Computed values

We ran r2SCAN shifted to the HSE06 gap on ordered Ba1.5Sr0.5CaWO6 in P1 and found that its static index of refraction (electronic only) is 2.04, its optical permittivity ε_opt is 4.16, its RI at 589 nm is 2.09, its optical birefringence (λ → ∞) is 0.009, its birefringence Δn at 589 nm is 0.009 and its Abbe number V_d is 28. We ran r2SCAN+rVV10 shifted to the HSE06 gap on AgHgBr3 in Cmc21 and found that its static index of refraction (electronic only) is 2.12, its optical permittivity ε_opt is 4.48, its RI at 589 nm is 2.23, its optical birefringence (λ → ∞) is 0.123, its birefringence Δn at 589 nm is 0.126 and its direct absorption edge (α = 1 μm⁻¹) is 2.60 eV. When Cs2 F8 Pb1 in C2/m is calculated with r2SCAN shifted to the HSE06 gap, the static index of refraction (electronic only) is 1.35, the optical permittivity ε_opt is 1.82, the RI at 589 nm is 1.36, the optical birefringence (λ → ∞) is 0.036, the birefringence Δn at 589 nm is 0.037 and the Abbe number V_d is 65. We ran r2SCAN+rVV10 shifted to the HSE06 gap on Fr2 Np1 O3 in Cmc21 and found that its static index of refraction (electronic only) is 1.96, its optical permittivity ε_opt is 3.85, its RI at 589 nm is 2.06, its optical birefringence (λ → ∞) is 0.175, its birefringence Δn at 589 nm is 0.323 and its direct absorption edge (α = 1 μm⁻¹) is 2.51 eV. When Hg3Te2IBr in C2/m is calculated with r2SCAN+rVV10 shifted to the HSE06 gap, the static index of refraction (electronic only) is 2.72, the optical permittivity ε_opt is 7.39, the RI at 589 nm is 3.06, the optical birefringence (λ → ∞) is 0.079, the birefringence Δn at 589 nm is 0.167 and the direct absorption edge (α = 1 μm⁻¹) is 2.47 eV. We ran r2SCAN+rVV10 shifted to the HSE06 gap on EuY2Se4 in Pnma and found that its static index of refraction (electronic only) is 2.50, its optical permittivity ε_opt is 6.26, its RI at 589 nm is 2.59, its optical birefringence (λ → ∞) is 0.122, its birefringence Δn at 589 nm is 0.202 and its direct absorption edge (α = 1 μm⁻¹) is 1.74 eV. We ran r2SCAN+rVV10 shifted to the HSE06 gap on B2 Ca1 H10 N2 in C2 and found that its static index of refraction (electronic only) is 1.66, its optical permittivity ε_opt is 2.76, its RI at 589 nm is 1.68, its optical birefringence (λ → ∞) is 0.013, its birefringence Δn at 589 nm is 0.014 and its Abbe number V_d is 48. When B6 F2 Li2 O9 in Cc is calculated with r2SCAN shifted to the HSE06 gap, the static index of refraction (electronic only) is 1.50, the optical permittivity ε_opt is 2.25, the RI at 589 nm is 1.51, the optical birefringence (λ → ∞) is 0.062, the birefringence Δn at 589 nm is 0.064 and the Abbe number V_d is 88. We ran r2SCAN+rVV10 shifted to the HSE06 gap on BiInS3 in Pnma and found that its static index of refraction (electronic only) is 2.96, its optical permittivity ε_opt is 8.79, its RI at 589 nm is 3.31, its optical birefringence (λ → ∞) is 0.182, its birefringence Δn at 589 nm is 0.251 and its direct absorption edge (α = 1 μm⁻¹) is 2.52 eV. We ran r2SCAN shifted to the HSE06 gap on La3NiGeS7 in P1 and found that its static index of refraction (electronic only) is 2.43, its optical permittivity ε_opt is 5.89, its RI at 589 nm is 2.59, its optical birefringence (λ → ∞) is 0.035, its birefringence Δn at 589 nm is 0.088 and its direct absorption edge (α = 1 μm⁻¹) is 2.28 eV. When Br2 Cr1 O2 Sc1 in Pmm2 is calculated with r2SCAN+U+rVV10 shifted to the HSE06 gap, the static index of refraction (electronic only) is 2.04, the optical permittivity ε_opt is 4.18, the RI at 589 nm is 2.12, the optical birefringence (λ → ∞) is 0.178, the birefringence Δn at 589 nm is 0.188 and the Abbe number V_d is 19. When ordered RbI0.5Br0.25Cl0.25 in P2/m is calculated with r2SCAN+rVV10 shifted to the HSE06 gap, the static index of refraction (electronic only) is 1.65, the optical permittivity ε_opt is 2.72, the RI at 589 nm is 1.68, the optical birefringence (λ → ∞) is 0.005, the birefringence Δn at 589 nm is 0.006 and the Abbe number V_d is 32.